Computed values

formula, system, theory, remark, net spin on all the Hf atoms [electrons], net spin on all the N atoms [electrons], net spin on all the O atoms [electrons], net spin on all the Sc atoms [electrons]
monoclinic HfO2, "Sc_Hf-N_O, q = -1, S = 1/2, 4-fold coordinated O site with a mean Hf–O distance of 2.20 Å, approximate C1 symmetry", r2SCAN on HSE06 geometries, this charge is never the stable one, -0.01, 0.78, 0.21, 0.03